At the r2SCAN level, strontium incorporated on the gallium sublattice in GaAl3P4 (P-43m, #215) (alloy with an ordered atomic arrangement) shows a Bader charge of the Sr atom in charge state +1 of 1.44 e, a Bader charge of the Sr atom in charge state 0 of 1.41 e and a Bader charge of the Sr atom in charge state -1 of 1.41 e.